Compound	Space group	Functional	Orbital moment per Fe atom (M ∥ c) [μB]	Orbital contribution to the Fe magnetic moment with spins oriented along the a axis [μB]
Ti6FeTe2	P-62m	r2SCAN with spin–orbit coupling	0.036	0.033